Calculated properties

We ran PBE+D3(BJ) on a neutral In monovacancy (VIn) in InGaSe2 (space group P-6m2, No. 187) (32-atom cell) (remark: doubtful: the moment doesn't fit the electron count, so bands are partly filled on this k-mesh) and found that its total spin moment ms of the cell is 0.554 μ_B and its maximum local spin moment is 0.025 μ_B.

We ran HSE06@PBE on the (10-10) surface of wurtzite ZnSe (space group P63mc) (10.3 Å film) and found that its electron affinity χ is 3.54 eV. When ZnSe (F-43m) is measured, the electron affinity is 3.9 eV.

We ran HSE06 on the (10-10) surface of Na2ThF6 (space group P-62m) (15.6 Å film) and found that its electron affinity χ is 0.83 eV.

When a (1 0 0)-oriented surface of γ-MoNi3 (4.1 Å film) is calculated with EAM (force field), the γ_surf is 1.64 J/m2.

When Ba3ZnP2S (space group P4/mmm, No. 123) is calculated with HSE06@PBE, the calculated direct band gap is 1.513 eV.

When P substituting for Sn (3-fold site) in Ge2Si3C3Sn2 (space group P3m1) (1 in 6) is calculated with r²SCAN, the lattice parameter a is 3.576 Å, the unit cell dimension c is 14.74 Å, the ⟨dNN⟩ (dopant site, 3-fold coordination) is 1.861 Å and the volume change per atom is -2.713 %.

We ran MACE-MPA-0 (machine-learned potential) on Mg2SnPBr3 (space group P4/mmm) and found that its average volume per atom is 26.2 Å³/atom.

When PbSnS2 (space group Pmm2, No. 25) is calculated with LDA, the lattice parameter a is 4.077 Å, the unit-cell parameter b is 5.779 Å, the unit cell dimension c is 4.104 Å, the crystallographic density Dx is 6.697 g/cm³, the avg. NN distance rNN is 2.823 Å and the average distance between S and its 6 nearest neighbours is 2.893 Å. As measured, PbSnS2 (teallite, Pnma) has a density of 6.36 g/cm³.

We ran HSE06 on a neutral Se vacancy (site 1 of 4) in WMo3Se8 (space group Pmm2) (24-atom cell) and found that its calculated largest energy gap near the Fermi level is 0.645 eV and its calculated E_gap (HOMO-LUMO) is 0.645 eV.

We ran r2SCAN+D3(BJ) on a neutral Hf-on-Ta antisite defect (HfTa) in HfTaSe4 (space group P-3m1, No. 164) (24-atom cell) and found that its density of electronic states g(E) within roughly 0.4 eV on either side of the Fermi level is 0.304 states/eV per atom.

We ran r2SCAN+D3(BJ) on a sheet of Si3GeC2O4 (space group C2) (2 layers) and found that its avg. NN distance rNN is 1.717 Å, its distance between the outermost atomic planes is 10.02 Å and its mean interlayer spacing ⟨d⟩ is 6.134 Å.

When a neutral Pt monovacancy (VPt) (site 1 of 5) in Pt5S4Se6 (space group P1, No. 1) (30-atom cell) is calculated with PBE+D3(BJ) (remark: doubtful), the density of electronic states g(E) within roughly 0.4 eV on either side of the Fermi level is 0.288 states/eV per atom.

We ran HSE06 on a (0 0 1)-oriented surface of γ-tin difluoride (space group P4_12_12, No. 92) (6.1 Å film) and found that its calculated VBM–CBM gap is 3.98 eV.

We ran GGA-PBEsol on a (11-20)-oriented surface of In4NPAs2 (space group R3m, No. 160) (4.1 Å film) and found that its γ_surf is 0.38 J/m2.

We ran GGA-PBE on the (100) surface of TiPtSi2 (space group Pmn21) (7.1 Å film) and found that its workfunction is 4.20 eV.

We ran r²SCAN on a (1 0 0)-oriented surface of orthorhombic strontium zirconium trioxide (space group Pnma, No. 62) (8.7 Å film) and found that its γ_surf is 1.34 J/m2.